First-principles data

AlN, vacancy–Be defect pair (V_{N}–Be_{Al}), charge 0, Cs symmetry / HSE06 at r2SCAN's lattice / average distance between the defect Be atom and 3 neighboring N atoms 1.715 Å
wurtzite GaN [P63mc], Be on Ga's site next to Sc on Ga's site, charge 0, Cs symmetry / DFT-r2SCAN / average distance between the defect Be atom and 3 neighboring N atoms 1.694 Å / net spin magnetic moment 1 Bohr magnetons